Computed values

formula  symmetry  system  functional  remark  result
PtRu  P$\bar{6}$m2, hexagonal  neutral Pt vacancy defect (VPt), Pt-rich environment, 36 atoms per supercell  DFT-r2SCAN  doubtful  E$_{form}$ 1.06 eV
AlInGa2O6  R3  -  DFT-PBE  -  calculated density 5.961 g/cm3; nearest-neighbor distance averaged over all atoms 1.956 Å; a 5.132 Å; lattice parameter c 13.82 Å; mean nearest-neighbour (NN) distance of indium for a coordination number of 6 2.198 Å; mean nearest-neighbour (NN) distance of gallium for a coordination number of 6 2.050 Å